First-principles data

According to r2SCAN meta-GGA, Zr$_2$Zn$_{16}$Al (space group R3m) has a shortest Zn–Zn distance of 2.46 Å, a Zn–Al nearest-neighbor distance of 2.58 Å, a Zr–Zn nearest-neighbor distance of 2.97 Å and a Zr–Al nearest-neighbor distance of 3.00 Å. According to r2SCAN meta-GGA, Mg$_2$CuAg (space group P4/mmm) has a Mg–Ag nearest-neighbor distance of 2.79 Å and a Mg–Cu nearest-neighbor distance of 2.79 Å.